{"formula": "Nb at the fcc Rh Σ5 (210)[001] symmetric tilt GB", "case": "solute coverage of one atom per 0.81 nm²", "xc": "RPBE", "remark": "the same calculation in r2SCAN missed its lab check", "segregation energy from a substitutional site in bulk Rh (negative if bound) (most stable site) [eV]": -0.09}
{"formula": "YAl3N4", "sg": "Cm, monoclinic", "case": "Ce_Y defect, atomically ordered alloy", "xc": "G0W0@r2SCAN + r2SCAN relaxation energies", "remark": "less sure for a partly filled d or f shell; the host's gap may be too narrow; a doubtful quasiparticle; not converged with the cell's size; not checked against measurements", "transition level above valence band (+1/0) [eV]": 2.58}
{"formula": "a-In-Zn-O (cation ratio In:Zn = 1:3)", "case": "In atom (bonded to 5 O; 3.29 Å from the defect) at interstitial H (charge +1; as a hydroxyl; nearest metals Zn at 2.3 Å, Zn at 2.4 Å, In at 2.7 Å, Zn at 2.9 Å and Zn at 3.2 Å)", "xc": "r2SCAN meta-GGA", "remark": "not checked against measurements; a learned potential made the glass; includes a lasting rearrangement of the glass; without the cell's charged background, about 0.2 eV higher per unit of positive charge; with the core hole its sign may differ", "initial-state In 1s binding-energy shift (relative to its element's mean in the defect-free film) [eV]": 0.13, "initial-state In 1s binding-energy shift (relative to the same atom without the defect) [eV]": -0.02}
{"formula": "clean Ge(001)-2×1", "case": "band of the symmetric P-H stretch of PH2 bonded to Ge (one mode per cell) at the reacting site after the step PH3(g) → PH2* + H* (at the two atoms of one dimer (bare Ge and bare Ge)), 2.6 nm² cell", "xc": "r2SCAN+rVV10", "remark": "not checked against measurements; the product may have lower forms", "infrared intensity (per cell, field normal to the surface) [km/mol]": 0.4}
{"formula": "nonpolar orthorhombic Pbcn polymorph of ZrO2 at cation fractions of 6.25% Ba and 12.5% Nb", "case": "fully relaxed Zr26Nb4Ba2O64 supercell, one special quasi-random structure", "xc": "DFT (PBEsol)", "remark": "not checked against measurements", "shortest edge of the pseudocubic cell [Å]": 5.006, "middle edge of the pseudocubic cell [Å]": 5.206, "longest edge of the pseudocubic cell [Å]": 5.623}
{"formula": "Ru(0001), with a quarter layer of O in hcp hollows (2×2)", "case": "band of the antisymmetric Ru-O stretch of O bonded to four Ru (the higher in wavenumber of 2 such; one mode per cell) at the reacting site after the step RuCp2 → Ru(C5H5)* + C5H5*, 1.0 nm² cell", "xc": "r2SCAN+rVV10", "remark": "not checked against measurements; the product may have lower forms", "infrared intensity (per cell, field normal to the surface) [km/mol]": 0.1}
{"formula": "bimolecular gas-phase abstraction step NH2 + Zn(C2H5)2 → NH3 + Zn(CH3CH)(C2H5)", "xc": "r2SCAN-D4//ωB97X-D3(BJ)", "reaction enthalpy at 298 K [kJ/mol]": -53.7}
{"formula": "gas-phase ligand exchange MoO2(acac)2 + SiH3N(CH3)2 → MoO2(N(CH3)2)(acac) + SiH3OC(CH3)(CHC(CH3)(O))", "case": "acac: acetylacetonate", "xc": "transition-state theory with Eckart tunneling on PBE0-D3(BJ)//ωB97X-D3(BJ)", "remark": "not checked against measurements", "log10 of the rate constant in cm³ molecule⁻¹ s⁻¹ (100 °C, high-pressure limit)": -29.1, "log10 of the rate constant in cm³ molecule⁻¹ s⁻¹ (200 °C, high-pressure limit)": -26.6, "log10 of the rate constant in cm³ molecule⁻¹ s⁻¹ (300 °C, high-pressure limit)": -25.0, "log10 of the rate constant in cm³ molecule⁻¹ s⁻¹ (400 °C, high-pressure limit)": -23.9}